Calculated properties

Compound  Symmetry  Case  Functional  Result
wurtzite CdSe  P63mc  Ag on Cd's site  r2SCAN+rVV10  d_min(Ag–Se), q = 0 2.59 Å; displacement of Ag from the lattice site in charge state 0 0.02 Å
2H-tungsten diselenide  P63/mmc, No. 194  Ag substitutional on W  DD-RSH-CAM  d_min(Ag–Se), q = -2 2.57 Å; displacement of Ag from the lattice site in charge state -2 0.40 Å